First-principles data

At the HSE06@PBE level, the (11-20) CdZnS$_2$ surface in R3m, rhombohedral (8.0 Å thick film) shows an electron affinity of 3.86 eV.
At the r2SCAN+D3(BJ) level, a sheet of WMoTe4 in Cm (1 layer) shows an electron affinity of 3.77 eV.